Simulation summary

With scalar-relativistic MP2, we obtain for an isolated pair of neutral Ar and Pb atoms (lowest electronic state found, head-on collision, by centre-of-mass energy) (remark: not checked against measurements) a r_min at 300 eV of 0.882 angstrom, a r_min at 1000 eV of 0.634 angstrom and a r_min at 3000 eV of 0.4426 angstrom.